DFT results

At the r²SCAN level, Ga$_2$Ni$_4$TiSc (No. 187) shows an EFG V$_{zz}$ (Sc) of -2.74 ×10²¹ V/m², a η$_Q$(Sc) of 0.00, a Sc quadrupolar coupling constant C$_Q$ (absolute value) of 14.6 MHz, a highest NQR transition frequency for Sc of 3.12 MHz, an EFG V$_{zz}$ (Ti) of -3.37 ×10²¹ V/m² and a η$_Q$(Ti) of 0.00.